First-principles data

Q: What does r2SCAN meta-GGA give for NbPtGa (space group F$\bar{4}$3m)?
A: The number of electrons in occupied 4p states per Ga atom is 2.4 and the occupied Ga 4p band center relative to the valence band maximum is -2.59 eV.

Task: estimate the r2SCAN+rVV10 result for C$_{12}$H$_{14}$FeN$_{2}$O$_{2}$S$_{2}$ (space group P$\bar{1}$).
Answer: number of electrons in occupied 2p states per C atom 2.6, occupied C 2p band center relative to the valence band maximum -6.36 eV, number of electrons in occupied 2p states per O atom 4.4, occupied O 2p band center relative to the valence band maximum -7.48 eV, number of electrons in occupied 3p states per S atom 4.4 and occupied S 3p band center relative to the valence band maximum -2.17 eV

Q: What does r2SCAN meta-GGA give for MgPt$_{7}$Sb$_{2}$P$_{2}$ (space group I4/mmm)?
A: The number of electrons in occupied 3p states per P atom is 3.5 and the E$_{F}$-referenced center of mass of the occupied P 3p partial DOS is -4.85 eV.

Task: estimate the r2SCAN meta-GGA result for Au$_{12}$Zn$_{5}$Al$_{2}$ (space group C2/m).
Answer: number of electrons in occupied 5d states per Au atom 9.7, E$_{F}$-referenced center of mass of the occupied Au 5d partial DOS -4.98 eV, number of electrons in occupied 3d states per Zn atom 10, E$_{F}$-referenced center of mass of the occupied Zn 3d partial DOS -7.75 eV, number of electrons in occupied 3p states per Al atom 2.5 and E$_{F}$-referenced center of mass of the occupied Al 3p partial DOS -4.31 eV

Q: What does r2SCAN+U give for NiWO(PO$_{4}$)$_{2}$ (space group Pnma)?
A: The number of electrons in occupied 3d states per Ni atom is 8.2, the occupied Ni 3d band center relative to the valence band maximum is -2.67 eV, the number of electrons in occupied 5d states per W atom is 3.0, the occupied W 5d band center relative to the valence band maximum is -5.62 eV, the number of electrons in occupied 3p states per P atom is 1.0 and the occupied P 3p band center relative to the valence band maximum is -5.93 eV.

Task: estimate the r2SCAN+U result for Cs2PdPu3O12 (space group R-3).
Answer: number of electrons in occupied 5f states per Pu atom 4.8, occupied Pu 5f band center relative to the valence band maximum -2.00 eV, number of electrons in occupied 2p states per O atom 4.5 and occupied O 2p band center relative to the valence band maximum -2.76 eV

Task: estimate the r2SCAN meta-GGA result for CrMnFe$_{14}$ (space group Cmmm).
Answer: number of electrons in occupied 3d states per Cr atom 5.0, E$_{F}$-referenced center of mass of the occupied Cr 3d partial DOS -3.21 eV, number of electrons in occupied 3d states per Mn atom 5.8, E$_{F}$-referenced center of mass of the occupied Mn 3d partial DOS -1.99 eV, number of electrons in occupied 3d states per Fe atom 6.8 and E$_{F}$-referenced center of mass of the occupied Fe 3d partial DOS -2.41 eV

Task: estimate the r2SCAN+U result for AcNiIrO$_{6}$ (space group P312).
Answer: number of electrons in occupied 5d states per Ir atom 6.0, occupied Ir 5d band center relative to the valence band maximum -4.95 eV, number of electrons in occupied 2p states per O atom 4.8 and occupied O 2p band center relative to the valence band maximum -3.16 eV

Q: What does r2SCAN meta-GGA give for ZrNiB4 (space group Cmmm)?
A: The number of electrons in occupied 4d states per Zr atom is 2.9, the E$_{F}$-referenced center of mass of the occupied Zr 4d partial DOS is -4.12 eV, the number of electrons in occupied 3d states per Ni atom is 8.7, the E$_{F}$-referenced center of mass of the occupied Ni 3d partial DOS is -2.99 eV, the number of electrons in occupied 2p states per B atom is 2.6 and the E$_{F}$-referenced center of mass of the occupied B 2p partial DOS is -5.36 eV.

Task: estimate the r2SCAN meta-GGA result for Ba$_{2}$PdPaO$_{6}$ (space group P4/mmm).
Answer: number of electrons in occupied 5p states per Ba atom 5.9, E$_{F}$-referenced center of mass of the occupied Ba 5p partial DOS -12.37 eV, number of electrons in occupied 4d states per Pd atom 8.2, E$_{F}$-referenced center of mass of the occupied Pd 4d partial DOS -3.37 eV, number of electrons in occupied 6d states per Pa atom 1.7 and E$_{F}$-referenced center of mass of the occupied Pa 6d partial DOS -4.98 eV

Q: What does r2SCAN meta-GGA give for Ti$_{3}$MnIr$_{2}$ (space group P4/mmm)?
A: The number of electrons in occupied 3d states per Ti atom is 2.9, the E$_{F}$-referenced center of mass of the occupied Ti 3d partial DOS is -2.99 eV, the number of electrons in occupied 3d states per Mn atom is 6.0, the E$_{F}$-referenced center of mass of the occupied Mn 3d partial DOS is -1.93 eV, the number of electrons in occupied 5d states per Ir atom is 8.0 and the E$_{F}$-referenced center of mass of the occupied Ir 5d partial DOS is -4.20 eV.

Task: estimate the r2SCAN+rVV10 result for LiCeYS$_{4}$ (space group Imma).
Answer: number of electrons in occupied 5d states per Ce atom 2.1, number of electrons in occupied 4f states per Ce atom 1.0, occupied Ce 4f band center relative to the valence band maximum -0.58 eV, number of electrons in occupied 4d states per Y atom 1.7, number of electrons in occupied 3p states per S atom 4.7 and occupied S 3p band center relative to the valence band maximum -1.28 eV

Q: What does r2SCAN meta-GGA give for Sr$_{2}$Mg$_{3}$ZnGe$_{4}$ (space group P$\bar{4}$m2)?
A: The number of electrons in occupied 3d states per Zn atom is 10, the E$_{F}$-referenced center of mass of the occupied Zn 3d partial DOS is -7.29 eV, the number of electrons in occupied 4s states per Ge atom is 1.7, the E$_{F}$-referenced center of mass of the occupied Ge 4s partial DOS is -8.30 eV, the number of electrons in occupied 4p states per Ge atom is 4.0 and the E$_{F}$-referenced center of mass of the occupied Ge 4p partial DOS is -2.25 eV.

Q: What does r2SCAN meta-GGA give for Rb$_{2}$Sc$_{2}$In$_{2}$O$_{7}$ (space group P$\bar{3}$1m)?
A: The number of electrons in occupied 4p states per Rb atom is 5.9, the occupied Rb 4p band center relative to the valence band maximum is -9.72 eV, the number of electrons in occupied 3d states per Sc atom is 1.2, the occupied Sc 3d band center relative to the valence band maximum is -1.94 eV, the number of electrons in occupied 5s states per In atom is 0.6 and the occupied In 5s band center relative to the valence band maximum is -4.83 eV.

Q: What does r2SCAN+rVV10 give for Sr$_{2}$ZnAsP (space group P2$_{1}$/m)?
A: The number of electrons in occupied 3d states per Zn atom is 10, the occupied Zn 3d band center relative to the valence band maximum is -7.38 eV, the number of electrons in occupied 4s states per As atom is 1.8, the occupied As 4s band center relative to the valence band maximum is -10.53 eV, the number of electrons in occupied 4p states per As atom is 4.8 and the occupied As 4p band center relative to the valence band maximum is -2.14 eV.

Q: What does r2SCAN meta-GGA give for La2Cu3Ga4Sn (space group P-4m2)?
A: The number of electrons in occupied 5p states per Sn atom is 2.7 and the E$_{F}$-referenced center of mass of the occupied Sn 5p partial DOS is -3.75 eV.

Q: What does r2SCAN+rVV10 give for NaCeCuTe$_{3}$ (space group Cmcm)?
A: The number of electrons in occupied 5d states per Ce atom is 2.3, the number of electrons in occupied 4f states per Ce atom is 1.1, the occupied Ce 4f band center relative to the valence band maximum is -0.60 eV, the number of electrons in occupied 3d states per Cu atom is 9.8, the occupied Cu 3d band center relative to the valence band maximum is -2.09 eV and the number of electrons in occupied 5s states per Te atom is 1.7.

Q: What does r2SCAN meta-GGA give for MnRu3 (space group P63/mmc)?
A: The number of electrons in occupied 3d states per Mn atom is 5.5, the E$_{F}$-referenced center of mass of the occupied Mn 3d partial DOS is -3.02 eV, the number of electrons in occupied 4d states per Ru atom is 7.2 and the E$_{F}$-referenced center of mass of the occupied Ru 4d partial DOS is -3.11 eV.

Task: estimate the r2SCAN meta-GGA result for ScAgGa2 (space group Cmcm).
Answer: number of electrons in occupied 3d states per Sc atom 1.8, E$_{F}$-referenced center of mass of the occupied Sc 3d partial DOS -1.89 eV, number of electrons in occupied 4d states per Ag atom 9.7, E$_{F}$-referenced center of mass of the occupied Ag 4d partial DOS -5.83 eV, number of electrons in occupied 4s states per Ga atom 1.1 and E$_{F}$-referenced center of mass of the occupied Ga 4s partial DOS -7.02 eV

Q: What does r2SCAN meta-GGA give for La$_{6}$Ni$_{2}$Pd (space group Immm)?
A: The number of electrons in occupied 4d states per Pd atom is 9.2 and the E$_{F}$-referenced center of mass of the occupied Pd 4d partial DOS is -3.13 eV.

Task: estimate the r2SCAN meta-GGA result for Ba$_{5}$In$_{2}$Sn$_{5}$ (space group C2/m).
Answer: number of electrons in occupied 5s states per Sn atom 1.6, E$_{F}$-referenced center of mass of the occupied Sn 5s partial DOS -6.75 eV, number of electrons in occupied 5p states per Sn atom 3.4 and E$_{F}$-referenced center of mass of the occupied Sn 5p partial DOS -1.50 eV

Q: What does r2SCAN meta-GGA give for Rh2O3 (space group Pbca)?
A: The number of electrons in occupied 4d states per Rh atom is 7.3, the occupied Rh 4d band center relative to the valence band maximum is -2.63 eV, the number of electrons in occupied 2p states per O atom is 4.8 and the occupied O 2p band center relative to the valence band maximum is -5.30 eV.

Q: What does r2SCAN+U give for MgMn$_{2}$AsO$_{4}$ (space group C2/c)?
A: The number of electrons in occupied 2p states per O atom is 5.2 and the E$_{F}$-referenced center of mass of the occupied O 2p partial DOS is -5.14 eV.

Task: estimate the r2SCAN+U result for ZrV(PO4)2 (space group C2/m).
Answer: number of electrons in occupied 2p states per O atom 5.0 and occupied O 2p band center relative to the valence band maximum -5.70 eV